Simulation summary

Ba2InGa3Ge4 (P-4m2), Cd substituting for In, 1 in 4 / r2SCAN+rVV10 / electronic DOS in a window of about ±0.4 eV centered on the Fermi energy: 0.291 states/eV per atom
Pd₂AuSn₄ (R3̄m, no. 166), Sn_{Au}×, 28-atom cell / HSE06 hybrid DFT / electronic DOS in a window of about ±0.4 eV centered on the Fermi energy: 0.299 states/eV per atom
YNi₃Cu₂ (P6/mmm, no. 191), Au_{Cu}, 1 in 12 / r2SCAN meta-GGA / substitution energy E_sub: -0.12 eV
Lu₂Te₃(001) (Fddd, no. 70), 12.6 Å film / HISS+SOC / electron affinity χ: 3.62 eV